Computed values

crystal	theory	remark	result
gas-phase EI fragmentation SeO2 + e⁻ → [SeO]⁺ + O + 2e⁻	r2SCAN-D4//ωB97X-D3(BJ)	not checked against measurements	0 K thermochemical threshold energy 14.28 eV
loss of one H atom from adsorbed CH3CHCHCH2 to the Ru(10-15) surface, leaving CH2CHCHCH2* and H*	optB88-vdW//rev-vdW-DF2	not checked against measurements	ΔrE for separately adsorbed species -0.51 eV